Calculated properties

crystal	space group	method	M$_{tot}$ (noncollinear) [μB per formula unit]
Mn$_{7}$SF$_{12}$	No. 1	r2SCAN+U+rVV10, by a search for non-collinear orders	5.00
Ca$_{3}$IrO$_{6}$	No. 148	r2SCAN, by a search for non-collinear orders	0.00
rock-salt manganese(II) oxide	No. 225	r2SCAN+U, by a search for non-collinear orders	0.00
Fe$_{3}$RhO$_{6}$	No. 33	r2SCAN+U, by a search for non-collinear orders	1.50
Ti2TaO6	C2/m	r2SCAN+U, by a search for non-collinear orders	0.00
MgMn3Al2Ge2	P-4m2	r2SCAN, by a search for non-collinear orders	5.91
Y$_{2}$Tc$_{2}$O$_{7}$	No. 227	r2SCAN, by a search for non-collinear orders	0.00
Na$_{3}$Mn$_{3}$Si$_{2}$O$_{10}$	No. 6	r2SCAN+U, by a search for non-collinear orders	0.00
Nb2MnCoSi2	Pmc21	r2SCAN, by a search for non-collinear orders	0.00
RhMo3O12	P1	r2SCAN+U, by a search for non-collinear orders	0.00
RuTaO$_{5}$	No. 55	r2SCAN, by a search for non-collinear orders	0.00
MnFeSc$_{2}$O$_{6}$	No. 157	r2SCAN+U, by a search for non-collinear orders	0.00
ZrMoO$_{4}$	No. 141	r2SCAN+U, by a search for non-collinear orders	2.00
Fe6InRh5O18	P-31m	r2SCAN+U, by a search for non-collinear orders	0.00
KFe3Mo2O11	P321	r2SCAN+U, by a search for non-collinear orders	0.00
Li2MnGeO4	Pmn21	r2SCAN+U, by a search for non-collinear orders	0.00